* cubic Ti8CN7 (Fm-3m, no. 225): r2SCAN meta-GGA net magnetic moment μ 0.00 μB/atom
* rhombohedral LuGa(BO3)2 (R-3, no. 148): r2SCAN meta-GGA shear modulus G 88 GPa, Young's modulus 228 GPa
* orthorhombic MoFe2B4 (Immm, no. 71): r2SCAN meta-GGA density 7.11 g/cm³, signed distance to the hull of all other phases (positive above) 30 meV atom⁻¹, atomisation energy per atom 5.99 eV/atom, total density of states (TDOS) at EF 0.31 per eV per atom
* Ti2GeC MAX phase (P63/mmc, no. 194): r2SCAN meta-GGA atomic volume 13.3 Å3/atom